DFT results

compound & symmetry & case & method & result \\
\hline
RaMgAsH & P3m1 & - & DFT (PBEsol) & atomic volume 23.0 A^3/atom \\
K$_{3}$O$_{4}$Cl & I4/mmm & - & r2SCAN meta-GGA & ρ 2.172 g/cm³; mean distance to the closest neighbouring atom 2.002 Å; a-axis length 4.120 Å; unit-cell edge length c 19.53 Å; average nearest-neighbor distance at the 6-coordinate Cl site 3.011 Å \\
hafnium platinum silicide (HfPtSi) & F-43m & - & r2SCANh & calculated smallest direct gap 2.994 eV \\
Sc$_{2}$Te$_{2}$Se & Cc & +4.5% shear deformation between [010] and [001] & WC & calculated VBM–CBM gap 0.44 eV \\
TiCuPtAl & F-43m & - & DFT (PBEsol) & atomic volume 14.1 A^3/atom \\
gold difluoride (AuF$_{2}$) & Cmce & +2% [001] uniaxial strain, lateral dimensions fixed & HSE06+D3(BJ) & near-Fermi-level density of states (DOS, window half-width ≈ 0.2 eV) 0.264 states/eV per atom; elastic strain energy 0.801 meV atom⁻¹; tension-positive uniaxial stress 0.829 GPa \\
MoHfSi$_{2}$C$_{4}$ & P3m1 & (0001) biaxial strain, ε = +1% & DFT (PBEsol) & elastic strain energy 2.925 meV atom⁻¹; average in-plane stress (tensile positive) 3.765 GPa \\
indium aluminum nitride (InAlN$_{2}$) & R-3m & at 7.5 GPa & SevenNet-0 (machine-learned potential) & atomic volume 10.3 A^3/atom \\
Ba3Pd3Zn3Ga2Si & Cm & - & DFT (PBEsol) & formation energy -0.50 eV atom⁻¹ \\
YScAg$_{4}$ intermetallic & C2/m & - & HSE06 hybrid DFT & formation energy -0.32 eV atom⁻¹ \\
magnesium beryllium telluride (MgBe$_{3}$Te$_{4}$) & P-43m & - & r2SCAN meta-GGA & static dielectric constant κ 8.4 \\
BeLiAgGeS4 & I-4 & - & HSE06 hybrid DFT & calculated VBM–CBM gap 2.39 eV \\
Sc3Ni2Hg & P4/mmm & - & DFT (PBEsol) & atomic volume 17.0 A^3/atom \\
NaLiO2 & P-6m2 & - & HSE06 hybrid DFT & formation energy -1.06 eV atom⁻¹ \\
BrCl5Cs2Po & I4mm & biaxially strained by +1% in the (100) plane & PET-MAD-S 1.6 (machine-learned potential) & atomic volume 34.5 A^3/atom \\
Nb$_{2}$Pd intermetallic & C2/m & - & WC & calculated VBM–CBM gap 0.00 eV \\